Computed values

orthorhombic barium orthoborate (space group Pnnm, No. 58); r2SCAN; electron m* (∥ c): 0.55 mₑ; electron effective mass along a: 0.67 mₑ; electron effective mass along the b axis: 0.79 mₑ
orthorhombic praseodymium osmium oxide (Pr3OsO7) (space group Cmcm, No. 63); r2SCAN; electron m* (∥ c): 0.56 mₑ; electron effective mass along a: 3.7 mₑ; electron effective mass along the b axis: 6.5 mₑ
monoclinic Ca2CoPoO6 (space group P2_1/c, No. 14); r2SCAN+U; electron effective mass along the b axis: 0.64 mₑ; electron effective mass at 6° from the normal to the ab plane: 0.78 mₑ; electron effective mass me* at 6° from a: 0.88 mₑ
SrCo(PO4)2 (space group R-3); r2SCAN+U; in-plane electron effective mass m*ab: 12 mₑ
monoclinic Tl2Sr(TeO3)2 (space group C2/m, No. 12); r2SCAN+rVV10; electron effective mass along the b axis: 0.32 mₑ; electron effective mass along a: 0.54 mₑ; effective electron mass along c*: 1.0 mₑ
triclinic barium hexafluorophosphate (space group P1, No. 1); r2SCAN+rVV10; electron effective mass me* at 3° from a: 0.61 mₑ; electron effective mass at 8° from the normal to the ac plane: 0.72 mₑ; electron effective mass at 3° from the normal to the ab plane: 0.98 mₑ
monoclinic RbPuBrCl3 (space group C2/m, No. 12); r2SCAN+rVV10; electron effective mass me* at 2° from a: 6.5 mₑ; electron effective mass along the b axis: 12 mₑ
monoclinic CsPrSiTe4 (space group P2_1/m, No. 11); r2SCAN+rVV10; electron effective mass along the b axis: 0.32 mₑ; electron effective mass me* at 5° from a: 0.61 mₑ; electron effective mass at 5° from the normal to the ab plane: 3.9 mₑ
K2Hg3Ge2S8 (space group Aea2); r2SCAN+rVV10; electron effective mass along a: 0.33 mₑ; electron effective mass along the b axis: 0.34 mₑ; electron m* (∥ c): 0.73 mₑ
orthorhombic thallium lead plutonium chloride (TlPb2PuCl8) (space group Pmmm, No. 47); r2SCAN+rVV10; electron effective mass along a: 31 mₑ
BaTi2TeO8 (space group C2/m); r2SCAN; electron effective mass along the b axis: 1.4 mₑ; CB effective mass me* at 5° from the a* direction: 20 mₑ
trigonal iridium vanadium iodide (IrVI6) (space group P-31m, No. 162); r2SCAN+U+rVV10; in-plane electron effective mass m*ab: 11 mₑ; electron m* (∥ c): 1.0 mₑ
tetragonal chromium titanium vanadium oxide (CrTiV2O10) (space group P-4m2, No. 115); r2SCAN+rVV10; in-plane electron effective mass m*ab: 1.5 mₑ; electron m* (∥ c): 5.0 mₑ
α-PbO2-type magnesium hydride; r2SCAN; electron m* (∥ c): 0.36 mₑ; electron effective mass along a: 0.56 mₑ; electron effective mass along the b axis: 0.94 mₑ
orthorhombic SrYAuTe2S (space group Cmcm, No. 63); r2SCAN+rVV10; electron effective mass along a: 0.38 mₑ; electron m* (∥ c): 0.84 mₑ; electron effective mass along the b axis: 1.1 mₑ
La2NiScO6 (space group P21/c); r2SCAN+U; electron effective mass along a: 0.63 mₑ; electron effective mass along the b axis: 0.89 mₑ